Calculations on Se at the Te position (SeTe) (next to 3 Ag and 1 As) in Ag1 As2 Cu1 Te2 in Pmn2_1 (1/8 substitution) with AM05 yield a density of states within about 0.4 eV of the Fermi energy of 0.227 states/eV per atom.

With PBEsol, we obtain for ordered PtGe<sub>0.5</sub>Si<sub>0.5</sub> in Pm, no. 6 a density of states within about 0.4 eV of the Fermi energy of 0.258 states/eV per atom.

With PBE+D3(BJ), we obtain for WVS4 in P-6m2 a density of states within about 0.4 eV of the Fermi energy of 0.289 states/eV per atom, a spin polarisation near the Fermi level of -20.41 % and a maximum local spin moment of 0.684 Bohr magnetons.

With PBEsol, we obtain for Si<sub>7</sub>C in P-43m, no. 215 a density of states within about 0.4 eV of the Fermi energy of 0.098 states/eV per atom, a highest zone-center phonon frequency of the computed cell of 601.7 cm⁻¹ and a mixing energy relative to C and Si in the Fd-3m structure of 166.5 meV per atom.

Calculations on zinc at the silver position (Zn<sub>Ag</sub>) (site 3 of 3) in dyscrasite (Ag<sub>3</sub>Sb) in Pmm2, no. 25 (doped with 8.33% zinc) with PBEsol yield a density of states within about 0.4 eV of the Fermi energy of 0.295 states/eV per atom.

With PBEsol, we obtain for ZrTi3Si4 in Pm a density of states within about 0.4 eV of the Fermi energy of 0.389 states/eV per atom.

With r2SCAN, we obtain for chlorine at the tellurium position (Cl<sub>Te</sub>) (site 2 of 3) in Hf<sub>3</sub>SSe<sub>2</sub>Te<sub>3</sub> in P3m1, no. 156 (doped with 16.7% chlorine) a density of states within about 0.4 eV of the Fermi energy of 0.274 states/eV per atom.

With PBEsol, we obtain for magnesium at the gallium position (Mg<sub>Ga</sub>) in In<sub>2</sub>GaAs<sub>2</sub>Sb in P3m1, no. 156 (substituted fraction x = 1/4) a density of states within about 0.4 eV of the Fermi energy of 0.131 states/eV per atom.

With PBE+D3(BJ), we obtain for S substituting for Se (site 4 of 6) in HfTaSe3Te in Pm (1 in 12) a density of states within about 0.4 eV of the Fermi energy of 0.411 states/eV per atom.

Calculations on intermetallic Ag<sub>3</sub>Pt in Pm-3m, no. 221 with PBE yield a density of states within about 0.4 eV of the Fermi energy of 0.319 states/eV per atom, a polarization-averaged intraband plasma energy of 6.830 eV, a ρ × λ (directional average) of 10.42 10⁻¹⁶ Ω m² and a mixing energy relative to Pt and Ag in the Fm-3m structure of 8.580 meV per atom.

Calculations on a neutral nickel antisite on the iron site (Ni<sub>Fe</sub>) in intermetallic NiFe in P-6m2, no. 187 (supercell of 36 atoms) with PBEsol yield a density of states within about 0.4 eV of the Fermi energy of 1.040 states/eV per atom, a spin polarisation near the Fermi level of -37.38 % and a maximum local spin moment of 2.469 Bohr magnetons.

Calculations on a neutral missing niobium atom (V<sub>Nb</sub>) (site 3 of 3) in TaNb<sub>2</sub>C<sub>3</sub> (tantalum niobium carbide) in P2/m, no. 10 (supercell of 24 atoms) with r2SCAN+SOC yield a density of states within about 0.4 eV of the Fermi energy of 0.294 states/eV per atom.

With PBEsol, we obtain for intermetallic PtCuAl<sub>4</sub> in Cmme, no. 67 a density of states within about 0.4 eV of the Fermi energy of 0.396 states/eV per atom.

Calculations on germanium at the phosphorus position (Ge<sub>P</sub>) in SrCuP (strontium copper phosphide) in P6<sub>3</sub>/mmc, no. 194 (substituted fraction x = 1/8) with PW91 yield a density of states within about 0.4 eV of the Fermi energy of 0.165 states/eV per atom.

Calculations on ordered Ta<sub>0.5</sub>Nb<sub>0.5</sub>WSe<sub>4</sub> in Pmm2, no. 25 with PBE+D3(BJ) yield a density of states within about 0.4 eV of the Fermi energy of 0.380 states/eV per atom.

With PBEsol, we obtain for a neutral palladium antisite on the platinum site (Pd<sub>Pt</sub>) (site 1 of 4) in Pt<sub>3</sub>PdSi<sub>2</sub> (platinum palladium silicide) in Amm2, no. 38 (supercell of 36 atoms) a density of states within about 0.4 eV of the Fermi energy of 0.192 states/eV per atom.

With optB88-vdW, we obtain for rhodium at the chromium position (Rh<sub>Cr</sub>) in AuCr<sub>2</sub>GaO<sub>4</sub> (gold chromium gallium oxide) in C2/m, no. 12 (-1% biaxial strain in the (001) plane (indexed on the ordered cell), 25% Rh doping) (remark: not the ground state) a density of states within about 0.4 eV of the Fermi energy of 0.182 states/eV per atom, a spin polarisation near the Fermi level of 21.78 %, a net spin magnetic moment per cell of 8.67 Bohr magnetons and a maximum local spin moment of 2.626 Bohr magnetons.

Calculations on a neutral indium antisite on the titanium site (In<sub>Ti</sub>) in Ti<sub>2</sub>InN MAX phase (supercell of 32 atoms) with PBE yield a density of states within about 0.4 eV of the Fermi energy of 0.483 states/eV per atom.

Calculations on a sheet of NbWS2Te2 with PBEsol+SOC (remark: doubtful) yield a density of states within about 0.4 eV of the Fermi energy of 0.503 states/eV per atom.

Calculations on ordered Cs<sub>0.5</sub>Rb<sub>0.5</sub>SbO<sub>3</sub> in Fm-3m, no. 225 with LDA (remark: doubtful) yield a density of states within about 0.4 eV of the Fermi energy of 0.185 states/eV per atom.

With LDA, we obtain for Co2Al5 in P63/mmc (remark: doubtful: the average over energy may be far from the value at the Fermi level itself, and can even change the other way) a density of states within about 0.4 eV of the Fermi energy of 0.281 states/eV per atom.

With PBE, we obtain for LiMgPdSn-type VFeCoSi a density of states within about 0.4 eV of the Fermi energy of 0.635 states/eV per atom, a spin polarisation near the Fermi level of 68.01 % and a maximum local spin moment of 1.064 Bohr magnetons.

With PBE, we obtain for the neutral nitrogen interstitial (N<sub>i</sub>) in θ-Al<sub>2</sub>Cu (supercell of 24 atoms) a density of states within about 0.4 eV of the Fermi energy of 0.323 states/eV per atom.

Calculations on iridium at the ruthenium position (Ir<sub>Ru</sub>) (next to 8 Ru and 4 Ta) in ordered Ta<sub>0.5</sub>Nb<sub>0.5</sub>Ru<sub>3</sub> in P4/mmm, no. 123 (substituted fraction x = 1/24) with optB88-vdW yield a density of states within about 0.4 eV of the Fermi energy of 1.100 states/eV per atom.